crystal & symmetry & case & method & remark & result \\
\hline
dicalcium cuprate (Ca2CuO3) & Immm, No. 71 & (100) surface plane, slab thickness = 6.5 Å & LDA & - & density of states within about 0.2 eV of the Fermi level 0.240 states/eV per atom \\
(110)-oriented Nb3Ag2 surface & I4/mmm, No. 139 & slab thickness = 4.7 Å & GGA-PBEsol & - & surface energy 1.83 J/m² \\
Hf2MnFeIr2Al2 & P-4m2, No. 115 & zinc-on-manganese substitution, 1 of 4 replaced & r²SCAN & - & lattice constant a 4.407 Å; lattice constant c 6.307 Å; mean distance from the doped site to its 8 nearest neighbours 2.727 Å; change in volume per atom -0.158 % \\
Nb3WMn8 & P3m1 & - & r²SCAN & - & lattice constant a 4.758 Å; lattice constant c 7.779 Å \\
Zn3Hg4STe6 & Cm, No. 8 & - & PET-MAD-S 1.6 (machine-learned potential) & - & energy of formation -0.38 eV per atom \\
Sc15Mo3N16F2 & C2, No. 5 & dopant pair: middle & GGA-PBEsol & - & density of states within about 0.4 eV of the Fermi level 0.288 states/eV per atom; interaction energy of the pair (negative for attraction) 0.811 eV \\
RuSn2 & I4/mcm, No. 140 & manganese-on-ruthenium substitution, 1 of 8 replaced & HSE & - & substitution energy -0.09 eV \\
wolframite-type scandium tantalate & - & silver-on-scandium substitution, dopant: Ag, 25% & HSE & - & calculated widest gap near the Fermi level 2.986 eV; calculated gap between filled and empty levels 1.640 eV; net spin moment of the cell 2 μB; largest spin moment on one atom 0.881 μB \\
L12 Pt3Sn & Pm-3m & Zn substituting for Pt, 1 in 24 & r²SCAN & doubtful & substitution energy -0.03 eV \\
Mg2SiGePAs3 & P1, No. 1 & - & r²SCAN & - & energy of mixing from Mg2Si2PAs3 and Mg2Ge2PAs3 in the C2 structure -0.519 meV/atom \\
(001)-oriented CaMg4Pd2 surface & P42/mnm, No. 136 & slab thickness = 11.0 Å & SCAN+rVV10 & - & density of states within about 0.2 eV of the Fermi level 0.478 states/eV per atom \\
K3Ag2F7 & Ccce & - & vdW-DF2 & - & density of states within about 0.4 eV of the Fermi level 0.263 states/eV per atom \\
V7Cr & I4/mmm, No. 139 & - & r²SCAN & - & density of states within about 0.2 eV of the Fermi level 1.548 states/eV per atom \\
V2Ru & I4/mmm, No. 139 & neutral ruthenium monovacancy, 27-atom host supercell, Ru-rich regime & GGA-PBEsol & - & defect formation energy 3.25 eV \\
Mo2P3 & P-6m2, No. 187 & tellurium-on-phosphorus substitution (6-fold site), 1 of 21 replaced & GGA-PBEsol & - & density of states within about 0.4 eV of the Fermi level 0.280 states/eV per atom \\
Sc2Ni3Zn & P63/mmc, No. 194 & - & r²SCAN+rVV10 & - & calculated band gap 0.00 eV \\
Cs2NaTiBr6 & Fm-3m & (110) surface, 15.4 Å film & GGA-PBEsol & - & net moment 0.10 μB per atom \\
(100)-oriented MoRu6 surface & C2/m, No. 12 & slab thickness = 8.4 Å & GGA-PBEsol & - & work function 4.53 eV \\
(110)-oriented LaSc2Al3 surface & P4/mmm, No. 123 & slab thickness = 7.3 Å & HSE & doubtful: it includes the strain energy of another functional's geometry & surface energy 1.20 J/m² \\
Cs2CaCl2I2 & I4/mmm, No. 139 & - & LDA & - & calculated band gap 3.97 eV \\
(010)-oriented PtGeSb surface & P21/c, No. 14 & slab thickness = 9.7 Å & r²SCAN & - & work function 4.84 eV \\
C14 Laves phase Na2Ba & P63/mmc, No. 194 & neutral sodium monovacancy (site 1 of 2), supercell of 36 atoms & SG4 & - & density of states within about 0.4 eV of the Fermi level 0.885 states/eV per atom \\
CrIrPt2 & P4/mmm, No. 123 & neutral carbon in an interstitial position, supercell of 32 atoms & r²SCAN & - & density of states within about 0.4 eV of the Fermi level 0.917 states/eV per atom; spin polarisation near the Fermi level 49.87 %; net spin moment of the cell 20.66 μB; largest spin moment on one atom 2.946 μB \\
NpS2 & P4/nmm & As substituting for S (8-fold site), 1 in 16 & LDA & doubtful: it includes the strain energy of another functional's geometry & substitution energy 0.34 eV \\
(010)-oriented SrMgZn2F8 surface & Cmmm, No. 65 & slab thickness = 10.6 Å & HSE & - & mean distance to the nearest neighbour 2.018 Å; distance between the film's outermost nuclei 9.560 Å; shortest distance between two atoms 1.890 Å \\
Y3ScO6 & R-3, No. 148 & vanadium-on-yttrium substitution, 1 of 12 replaced & r²SCAN+rVV10 & - & net spin moment of the cell 2 μB; largest spin moment on one atom 1.665 μB \\
Co2HfSi2 & I4/mmm, No. 139 & germanium-on-cobalt substitution, 1 of 10 replaced & r²SCAN+rVV10 & - & density of states within about 0.4 eV of the Fermi level 0.491 states/eV per atom \\
hexagonal hafnium diboride & - & tantalum-on-hafnium substitution, 1 of 8 replaced & r²SCAN & - & density of states within about 0.4 eV of the Fermi level 0.131 states/eV per atom \\
Co2AlSi & - & (110)-oriented slab, slab thickness of about 8 Å, indexed in the ordered cell, Al atoms nearest the surface replaced with Zn & HSE & doubtful & work function 4.74 eV \\
SrB2PbS6 & P-1, No. 2 & - & r²SCAN & - & calculated band gap 0.70 eV \\
YPt2Al & R-3m, No. 166 & neutral aluminum antisite on the platinum site, supercell of 32 atoms & r²SCAN+SOC & - & density of states within about 0.4 eV of the Fermi level 0.442 states/eV per atom \\
Rh9BiP5 & P1 & close pair & HISS & doubtful: it includes the strain energy of another functional's geometry & interaction energy of the pair (negative for attraction) 0.640 eV \\